Simulation summary

compound	space group	functional	theoretical band gap [eV]
rhombohedral ordered SrTe0.2Se0.8	R-3m	HSE	2.49